| compound | symmetry | case | method | result |
|---|---|---|---|---|
| ordered MgLaLiSi1.5Ge0.5 | C2, No. 5 | - | r2SCAN | mass per unit volume 3.946 g cm⁻³; mean NN distance 2.689 Å; unit-cell edge length a 6.111 Å; lattice parameter b 11.21 Å; c 6.107 Å; angle between the a and c axes of the conventional cell 90.05 degrees |
| ordered TiSi0.5Ge1.5 | Cm, No. 8 | - | r2SCAN | Ti-site bond length averaged over the 10 nearest neighbours 2.762 Å |
| Cd3ZnO4 | P-43m | -0.5% biaxial strain in the (110) plane | HISS | V/N 14.7 Å³ per atom |
| LaHfNi | P4/nmm | - | PET-OMat-S (machine-learned potential) | V/N 23.0 Å³ per atom |